r²SCAN+rVV10 predicts that the 1L WSe$_{2}$/Ti$_{2}$CCl$_{2}$ interface has an unrelaxed work of adhesion of 0.284 J/m^2, a height of the monolayer above the substrate surface of 3.371 Å, a WF of the contact of 4.620 eV and a vacuum-level shift ΔE$_{vac}$ upon sheet adsorption of 0.094 eV.

a dielectric-dependent hybrid+SOC predicts that the junction between β-Al1.25In0.5Ga0.25O3 and β-(Al0.25Ga0.75)2O3 on β-(Al0.25Ga0.75)2O3(001) has an electron barrier from β-Al1.25In0.5Ga0.25O3 into β-(Al0.25Ga0.75)2O3 of -0.039 eV, a calculated E$_{g}$(β-Al$_{1.25}$In$_{0.5}$Ga$_{0.25}$O$_{3}$) of 5.603 eV and a calculated E$_{g}$(β-(Al0.25Ga0.75)2O3) of 5.547 eV.

r²SCAN+rVV10 gives a ScPt(111)/BaGeF$_{6}$(11-20) junction a closest atomic contact across the interface of 1.90 Å and a dipole potential step across the interface of -1.37 eV.

r²SCAN+rVV10 with HSE06 band edges predicts that Ga$_{2}$AsP(100) [zincblende (110)] on BeTe(110) (remark: not checked against measurements) has a hole barrier from Ga$_{2}$AsP into BeTe of 0.10 eV and an electron barrier from BeTe into Ga$_{2}$AsP of -0.52 eV.

r²SCAN+rVV10 gives a Rb$_{2}$PtS$_{2}$(001)/GeAsSe(001) junction an ideal work of separation of 0.38 J/m^2, a closest atomic contact across the interface of 3.48 Å and a dipole potential step across the interface of -2.34 eV.

r²SCAN+rVV10 predicts that a LaGa$_{2}$(10-12)/RuAs$_{2}$(101) junction has a closest atomic contact across the interface of 2.48 Å and a dipole potential step across the interface of -1.93 eV.

r²SCAN+rVV10 gives a GaSe(0001) [P6$_{3}$/mmc]/SiO$_{2}$(101) [P4$_{1}$2$_{1}$2] junction an ideal work of separation of 0.47 J/m^2, a closest atomic contact across the interface of 2.50 Å and a dipole potential step across the interface of -2.61 eV.

r²SCAN+rVV10 predicts that Ca(001) bonded to Ta$_{2}$C(01−12) (anti-CdI2 type) has an ideal work of separation of 1.99 J/m^2, a work of adhesion W$_{ad}$ (at most 2γ_metal) of 1.10 J/m^2, a contact angle of 0 ° and an interfacial spacing d of 2.05 Å.